Calculated properties

| Compound | Space group | Case | measured | Functional | Remark | Result |
|---|---|---|---|---|---|---|
| Ba3Sr3Pb2SbGe3 | #5 | - | - | SevenNet-0 (machine-learned potential) | - | formation energy from the elements -0.65 eV atom⁻¹ |
| Cu4HfZrSe6 | Pm | - | - | vdW-DF3-opt2 | - | calculated lowest direct bandgap 0.346 eV |
| MnCoNi14 | #38 | - | - | r²SCAN+rVV10 | - | DOS within ~0.4 eV of EF 1.046 states/eV per atom; spin polarization P close to the Fermi level -72.27 %; largest single-site spin moment (m_max) 3.544 Bohr magnetons |
| MnNi3Co2 | #38 | - | - | v2-sregTM | - | DOS within ~0.2 eV of EF 0.974 states/eV per atom; spin polarization P close to the Fermi level -29.27 %; largest single-site spin moment (m_max) 2.659 Bohr magnetons |
| SnSi2C3 | #156 | - | - | r²SCAN+rVV10 | - | mass density 4.559 g/cm^3; mean nearest-neighbour (NN) spacing 1.872 Å; lattice parameter along the a axis 2.877 Å; lattice constant c 10.72 Å; mean distance between the tin site and the 7 closest atoms 2.848 Å |
| Mn3Al2B2 | #65 | spins alternating (001) planes | - | HSE | doubtful: it includes the strain energy of another functional's geometry | energy relative to the FM-initialized state -279.4 meV per Mn atom |
| indium germanate | #96 | on the lattice of Y2Ge2O7 | unstrained In2Ge2O7 (C2/m): band gap = 4.43 eV | HSE | - | calculated lowest direct bandgap 3.021 eV |
| ZrTi2NiSi4 | Pm | -3.6% biaxial strain in the (001) plane, other dimensions held | - | GGA-PBEsol | - | DOS within ~0.2 eV of EF 0.529 states/eV per atom; E(ε) − E(0) 51.05 meV atom⁻¹; direction-averaged in-plane stress σip (positive for tension) -16.17 GPa |
| CaPbC2O6 | R-3 | - | - | SCAN | doubtful | effective mass of electrons 1.26 m0 |
| carbon disulfide | #136 | at 2 GPa | - | CHGNet 0.3.0+D3(BJ) (machine-learned potential) | - | average volume per atom 20.6 Å³ per atom |
| Mn2Co5Pt | #99 | - | - | TM | - | DOS within ~0.2 eV of EF 0.879 states/eV per atom; spin polarization P close to the Fermi level -39.23 %; largest single-site spin moment (m_max) 3.388 Bohr magnetons |
| NpSi | #11 | - | - | LDA | - | calculated energy gap 0.00 eV |